Calculated properties

r2SCAN on HSE06 geometries gives B on Al's site next to Be on Al's site in wurtzite AlN (P63mc) (charge 0, spin 1/2, about C1 symmetry, nucleus: N with 1 B at 1.67 Å and 3 Al at 1.93 to 1.94 Å, 2.5 Å from the atom with the most spin) (remark: in a test radical the isotropic part was over 25% off the all-electron value) an isotropic hyperfine parameter A_iso of ¹⁴N of 17.4 MHz and a dipolar hyperfine coupling T of ¹⁴N (A∥ = A_iso + 2T) of 5.14 MHz.
PBEsol on HSE06 geometries predicts that N on O's site next to P on Si's site in ZrSiO4 (I41/amd) (charge -1, spin 1/2, about C1 symmetry, nucleus: N with 1 P at 1.56 Å and 2 Zr at 2.11 to 2.21 Å, part of the defect, 4.37 Å from the atom with the most spin) (remark: this charge is never the stable one) has an isotropic hyperfine parameter A_iso of ¹⁴N of 0.57 MHz, a dipolar hyperfine coupling T of ¹⁴N (A∥ = A_iso + 2T) of 0.04 MHz, a C_Q(¹⁴N) of 1.30 MHz and a net spin within the atom's Voronoi cell of 0.001 electrons.
DD-PBE0 on HSE06 geometries gives the silicon–hafnium complex (SiN–HfSi) in β-Si3N4 (charge -2, spin 1/2, on the N site with 3 Si at a mean 1.74 Å, about C1 symmetry, nucleus: N with 3 Si at 1.74 to 1.75 Å, 2.79 Å from the atom with the most spin) an isotropic hyperfine parameter A_iso of ¹⁴N of 11.1 MHz, a dipolar hyperfine coupling T of ¹⁴N (A∥ = A_iso + 2T) of 2.10 MHz, a C_Q(¹⁴N) of -2.39 MHz and a net spin within the atom's Voronoi cell of 0.048 electrons.
HSE06 predicts that the beryllium–beryllium complex (BeB–BeB) in h-BN (#194) (at the measured lattice, charge -1, spin 1/2, about C2 symmetry, nucleus: N with 3 B at 1.43 to 1.47 Å, 2.44 Å from the atom with the most spin, mean of 2 alike) has an isotropic hyperfine parameter A_iso of ¹⁴N of 3.25 MHz, a dipolar hyperfine coupling T of ¹⁴N (A∥ = A_iso + 2T) of 1.96 MHz, a net spin within the atom's Voronoi cell of 0.034 electrons, a s-orbital spin population in the atom's PAW sphere of 0.002 electrons and a N_p↑ − N_p↓ in the atom's PAW sphere of 0.025 electrons.
r2SCAN on HSE06 geometries predicts that the hydrogen–nitrogen complex (H_i–N_O) in MgO (#225) (charge +1, spin 1/2, about Cs symmetry, nucleus: N with 1 H at 1.02 Å and 6 Mg at 2.17 to 2.30 Å, part of the defect and with the most spin) (remark: in a test radical the isotropic part was over 25% off the all-electron value) has an isotropic hyperfine parameter A_iso of ¹⁴N of 36.6 MHz and a dipolar hyperfine coupling T of ¹⁴N (A∥ = A_iso + 2T) of 32.9 MHz.
PBEsol on HSE06 geometries gives the nitrogen–nitrogen complex (NO–NO) in cubic Y2O3 (#206) (charge +2, spin 1, about C2 symmetry, nucleus: N with 1 N at 1.27 Å and 3 Y at 2.36 to 2.58 Å, part of the defect and with the most spin, mean of 2 alike) an isotropic hyperfine parameter A_iso of ¹⁴N of 5.28 MHz, a dipolar hyperfine coupling T of ¹⁴N (A∥ = A_iso + 2T) of -9.92 MHz, a C_Q(¹⁴N) of 0.71 MHz and a net spin within the atom's Voronoi cell of 0.812 electrons.
PBEsol on HSE06 geometries gives the nitrogen–boron complex (NO–BSi) in Si2N2O (#36) (charge 0, spin 1, about C1 symmetry, nucleus: N with 1 B at 1.56 Å and 2 Si at 1.73 Å, 2.45 Å from the atom with the most spin) an isotropic hyperfine parameter A_iso of ¹⁴N of 7.81 MHz, a dipolar hyperfine coupling T of ¹⁴N (A∥ = A_iso + 2T) of 4.02 MHz, a C_Q(¹⁴N) of -1.55 MHz and a net spin within the atom's Voronoi cell of 0.157 electrons.
DD-PBE0 on HSE06 geometries predicts that the nitrogen–nitrogen complex (NO–NO) in baddeleyite (ZrO2) (charge +3, spin 1/2, on the O site with 3 Zr at a mean 2.09 Å and the O site with 3 Zr at a mean 2.09 Å, about C1 symmetry, nucleus: N with 1 N at 1.18 Å and 3 Zr at 2.36 to 2.86 Å, part of the defect and with the most spin, mean of 2 alike) has an isotropic hyperfine parameter A_iso of ¹⁴N of 5.13 MHz, a dipolar hyperfine coupling T of ¹⁴N (A∥ = A_iso + 2T) of 21.0 MHz, a C_Q(¹⁴N) of 4.11 MHz and a net spin within the atom's Voronoi cell of 0.386 electrons.
r2SCAN on HSE06 geometries gives Ca on Ga's site in wurtzite GaN (P63mc) (charge +1, spin 1, about Cs symmetry, nucleus: N with 4 Ga at 1.93 to 1.96 Å, 2.91 Å from the atom with the most spin, mean of 2 alike) (remark: in a test radical the isotropic part was over 25% off the all-electron value) an isotropic hyperfine parameter A_iso of ¹⁴N of 2.05 MHz and a dipolar hyperfine coupling T of ¹⁴N (A∥ = A_iso + 2T) of 1.76 MHz.
r2SCAN on HSE06 geometries predicts that the sodium–nitrogen complex (Na_i–N_O) in quartz (SiO2) (#154) (charge +1, spin 1/2, about C1 symmetry, nucleus: N with 2 Si at 1.72 to 1.73 Å and 1 Na at 2.43 Å, part of the defect and with the most spin) (remark: in a test radical the isotropic part was over 25% off the all-electron value) has an isotropic hyperfine parameter A_iso of ¹⁴N of 49.2 MHz and a dipolar hyperfine coupling T of ¹⁴N (A∥ = A_iso + 2T) of 39.8 MHz.
r2SCAN on HSE06 geometries predicts that N on P's site next to interstitial H in zinc-blende GaP (F-43m) (charge 0, spin 1/2, about C3v symmetry, nucleus: N with 1 H at 1.04 Å and 3 Ga at 2.03 Å, part of the defect, 3.16 Å from the atom with the most spin) (remark: in a test radical the isotropic part was over 25% off the all-electron value) has an isotropic hyperfine parameter A_iso of ¹⁴N of 58.1 MHz and a dipolar hyperfine coupling T of ¹⁴N (A∥ = A_iso + 2T) of 4.50 MHz.